Ba2ZnO3 in C2/c was studied in hybrid DFT (HSE06), where its ΔHf equals -2.32 eV per atom. Within PET-OMAD-S (machine-learned potential), Nb3WMo2 in Imma, No. 74 is found to have a ΔHf of -0.08 eV per atom. Within PET-MAD-S 1.6+D3(BJ) (machine-learned potential), Sc3Ag3Te4Se2 in C2/m, No. 12 is found to have a ΔHf of -1.07 eV per atom. Within DFT (r2SCAN), IrWO4 in I41md is found to have a ΔHf of -1.49 eV per atom. Within DFT (r2SCAN), SnGeO4 in C2/m, No. 12 is found to have a ΔHf of -1.72 eV per atom. Within MS0, Ag7CuAu in Cm, No. 8 (remark: doubtful: it includes the strain energy of another functional's geometry) is found to have a ΔHf of 0.01 eV per atom. Within DFT (PBEsol), Ta2Mo9 in P-1 (remark: doubtful: it relaxed to a cell whose proportions differ from the given one's by over 8%) is found to have a ΔHf of -0.10 eV per atom. Within r2SCAN-L, MgRhZn in I4/mmm (remark: doubtful: it includes the strain energy of another functional's geometry) is found to have a ΔHf of -0.33 eV per atom. Within BEEF-vdW, Au6CuIn2 in P42/mnm (remark: doubtful: it includes the strain energy of another functional's geometry) is found to have a ΔHf of -0.05 eV per atom. Ca6CuPd2Au3 in Cmmm was studied in DFT (r2SCAN), where its ΔHf equals -0.64 eV per atom. Within DFT (LDA), Hg2NCl in P63/mmc, No. 194 (remark: doubtful: it includes the strain energy of another functional's geometry) is found to have a ΔHf of 0.04 eV per atom. Within SevenNet-0 (machine-learned potential), NaAgTe2O7 in Imma, No. 74 is found to have a ΔHf of -1.01 eV per atom.